First-principles data

We ran rev-vdW-DF2 on the sublimation Ga2(C11H23NO3)2(Me)2(s) → Ga2(C11H23NO3)2(Me)2(g) (C11H23NO3 has SMILES COCCN(CC(C)(C)[O-])CC(C)(C)[O-]) (1-formula-unit primitive cell of a hypothetical P-1 molecular crystal, packed as in the analogous Al compound) (remark: this method missed its lab check on differences between like compounds; probably too high, as the crystal has no thermal expansion or disorder) and found that its Δ_subS at 298 K and 1 bar is 307 J/(mol K). When solid Fe(C5F5)(C5H5) (C5F5 has SMILES Fc1c(F)c(F)[c-](F)c1F) (molecular crystal, space group P21/m, 2 formula units per primitive cell) is calculated with rev-vdW-DF2 (remark: this method missed its lab check on differences between like compounds; probably too high, as the crystal has no thermal expansion or disorder), the Δ_subS at 298 K and 1 bar is 179 J/(mol K).